DFT results

| compound | space group | system | theory | remark | result |
|---|---|---|---|---|---|
| Os2Al3 | I4/mmm | 0.2 at.% excess Os | PBEsol + transition-state theory with r2SCAN vibrations | the same calculation in r2SCAN missed its lab check on diffusion in compounds; uses lower magnetic states in which it wasn't relaxed; a lower path may exist | activation energy for net-transport (non-tracer) diffusion of Al in the basal plane at 300 °C 2.68 eV; log10 D of Al (D in cm²/s, net transport, not tracer) at 100 °C, perpendicular to the c axis -38.3; log10 D of Al (D in cm²/s, net transport, not tracer) at 300 °C, perpendicular to the c axis -25.8; log10 D of Al (D in cm²/s, net transport, not tracer) at 400 °C, perpendicular to the c axis -22.3 |
| slab model of the orthorhombic Pca21 ZrO2 (010) surface (free-standing, 6 cation layers) | - | c-axis polarization, substitution of 2 F for one O on both sides of the slab (2 per side, cell area 27 Å²) | r2SCAN+rVV10 | not checked against measurements; it may have no barrier to the lower form; only metastable | surface stress along the 5.08 Å cell edge (tensile positive) 0.27 N/m; surface stress in the in-plane direction orthogonal to the 5.08 Å edge of the surface cell (positive values tensile) 1.22 N/m; magnitude of the shear component of the surface stress along the 5.08 Å axis 0.00 N/m |
| trigonal LiNbO3 | - | S_O defect | HSE06 | this charge state isn't settled | nearest-neighbour S–Li distance, charge state -1 2.20 Å; off-center displacement of S (charge state -1) 0.40 Å |
| interstitial H in amorphous In-Ga-Zn oxide (In:Ga:Zn = 4:1:1) | - | 174-atom sample no. 7 | r²SCAN | a learned potential made the glass; not checked against measurements; the RPA puts such levels lower in energy; corrected for the glass's own relaxation | thermodynamic transition level (+1/-1) below E_C (most favorable site per charge state, only hydride configurations at q = -1) -1.15 eV; +1/-1 transition level depth below the conduction band edge, from the global-minimum site of each charge state -0.89 eV |
| Ru | P63/mmc | free-standing 0.85 nm thick (0001) film, 4 atomic layers, 300 K, current along [1-100] | PBEsol on rescaled r2SCAN geometries | not checked against measurements | Sharvin conductance per unit width with E_F shifted by -0.2 eV 20.1 G₀/nm; Sharvin conductance per unit width with E_F shifted by -0.1 eV 19.6 G₀/nm; Sharvin conductance per unit width with E_F shifted by +0.1 eV 20.1 G₀/nm; Sharvin conductance per unit width with E_F shifted by +0.2 eV 17.6 G₀/nm |
| Si in place of one W atom 1.2 Å below the Si-terminated tetragonal WSi2(112) surface | - | Si relaxes off the site | RPBE on rescaled rev-vdW-DF2 geometries | the same calculation in rev-vdW-DF2 missed its lab check on pure metals | E_f(Si_W) with respect to solid Si and W 2.72 eV; E_segr from a like site at 5.1 Å depth to this site (negative if exothermic) -0.76 eV |
| bare (110) face of RuAl | - | surface Al atom (bonded to 6 Ru and 4 Al, and to O of the adsorbate; 0.2 Å below the adsorbate-free surface's top heavy atom) beside intact adsorbed WOCl4, coverage 1.00 × 10¹⁴ cm⁻² | RPBE ΔSCF on r2SCAN+rVV10 geometries | its lab check passed, but had no case like this; at best metastable, as a reacted form is lower | Al 2p3/2 BE shift from the substrate signal 0.42 eV |
| NH2/NH-terminated β-Si3N4(0001) with 6.0 NH2 nm⁻² and 6.0 NH nm⁻² | - | C atom (in CO; bonded to O, and to N and Si of the surface) of reacted CO (turned into CH2NO (with NH2 from the slab, on Si)), coverage 0.67 × 10¹⁴ cm⁻² | r2SCAN+rVV10 | other products may be lower | internuclear distance of the carbon-oxygen bond 1.23 Å; C–N(surf) bond length 1.36 Å; C–Si(surf) bond length 1.94 Å; vertical offset Δz from the highest non-H atom of the pre-adsorption surface 0.3 Å |
| the gas-phase reaction HfCl3(NH2) → HfCl2(NH2) + Cl | - | - | CCSD(T)//PBE0-D3(BJ) | not checked against measurements | ΔH_diss(298 K) of the bond 504.6 kJ mol⁻¹ |
| amorphous Al2O3 on amorphous InGa3Zn2O8 | - | O atom (bonded to 1 H at 0.96 Å, 1 Ga at 1.95 Å and 1 Zn at 2.06 Å; bonded to the added H; 1.6 Å into the amorphous InGa3Zn2O8 from the interface) at an O vacancy with added 2 H (charge +2; 0.9 Å into the amorphous InGa3Zn2O8 from the interface) in a stack | PBEsol ΔSCF on HSE06 geometries | atoms' shifts narrowly missed their lab check; one small model of the interface; includes a wider rearrangement of the stack | ΔE_B(O 1s) relative to the same atom in the defect-free system 1.74 eV; initial-state part of the defect-induced O 1s BE shift (same atom, with vs. without the defect) 1.16 eV; core-hole screening contribution to the O 1s shift with respect to the same atom in the absence of the defect 0.58 eV |
| InLaPt | P-62m | r2SCAN lattice parameters and atomic positions | r²SCAN | - | ρλ along the a axis at constant λ 23.7 ×10⁻¹⁶ Ω m²; c-axis ρ₀λ figure of merit in the constant-mean-free-path approximation 13.1 ×10⁻¹⁶ Ω m²; ρ_0λ from the directionally averaged conductivity in the constant-mean-free-path approximation 18.7 ×10⁻¹⁶ Ω m² |
| the gas-phase dissociative electron attachment e⁻ + SiMe2(nPr) → SiMe2⁻ + nPr | - | - | CCSD(T)//ωB97X-D3(BJ) | not checked against measurements | minimum energy thermochemically required for the reaction at 0 K 2.06 eV |
| gaseous MgEt2 | - | name: diethylmagnesium | ωB97M-V//ωB97X-D3(BJ) | - | C 2p weight in the hole orbital created by vertical ionization 80 %; H 1s weight in the hole orbital created by vertical ionization 10 %; C 2s weight in the hole orbital created by vertical ionization 6 %; root-mean-square radius of the orbital emptied on vertical ionisation 2.4 Å |
| 180° polarization domain wall on the (010) plane of orthorhombic HfO2 (space group No. 29, Pca2_1) | - | with the tetragonal pattern reversed and the polar layers shifted by half a cell | PBEsol | not checked against measurements; the cell's two walls differ | DW energy 346.5 mJ/m² |
| As3W2 | C2/m | structure optimized with r2SCAN, axes chosen so that a > c > b | r2SCAN with spin–orbit coupling + Boltzmann transport with a constant mean free path | not checked against measurements | three-axis-averaged transverse orbital Δρ/ρ(0) at Bℓ = 100 T nm (ℓ the mean free path) 1.7 %; three-axis-averaged transverse orbital Δρ/ρ(0) at Bℓ = 1000 T nm (ℓ the mean free path) 71 %; longitudinal orbital magnetoresistance Δρ/ρ at Bℓ = 100 T nm, averaged over three axes 0.84 %; longitudinal orbital magnetoresistance Δρ/ρ at Bℓ = 1000 T nm, averaged over three axes 26 % |
| a-InGaZnO (In:Ga:Zn = 1:1:2) | - | O atom (bonded to 1 Ga and 2 Zn; 3.35 Å from the defect) at an O vacancy holding one H (charge -1; as H on metal; the missing O was bonded to 1 In, 1 Ga and 2 Zn; nearest metals Zn at 1.9 Å, Zn at 1.9 Å, In at 2.5 Å, Ga at 2.9 Å and In at 3.4 Å) | LAK on r2SCAN geometries | such values missed their lab check; a learned potential made the glass; it may ionize in a larger cell; metals trap two of the electrons, and in HSE06 such forms are almost never as stable as charge +1; includes a lasting rearrangement of the glass | ¹⁷O quadrupolar coupling constant C_Q -2.84 MHz |